Simulation summary

Task: estimate the r2SCAN+rVV10 result for a freestanding GaN thin film with (100) surfaces and 8 cation layers derived from the Fm-3m rocksalt structure (2 adsorbed HF per face in a 2×2 cell (36 Å²)) (remark: not checked against measurements).
Answer: ΔE of the parent bulk phase versus wurtzite (P63mc) 867.8 meV per cation